With r2SCAN+rVV10, we obtain for the reaction Si-O + H2O → Si-OH + H-O of one molecule with one Si-O bond in amorphous Al2SiO5 (at one 1.61 Å bond picked for a low product, with the attacked Si bonded to 4 O, and the leaving O to 1 Si and 1 Al at an angle of 113° to the bond, with the molecule beside it, before it reacts) (remark: a learned potential made the glass; other bonds change too) a QTAIM charge of the attacked Si center of 3.23 e, a Bader effective charge of the departing O atom of -1.61 e, an AIM charge on the oxygen atom from the reactant molecule of -1.37 e and a q_Bader(transferred H) of 0.69 e.